Simulation summary

Within rev-vdW-DF2, C(ads) on Ru(0001) predosed with F to 11.8 atoms per nm² (periodic surface cell of 1.02 square nanometres) is found to have a shortest C-Ru distance (adsorbate C, surface Ru) of 1.90 angstrom.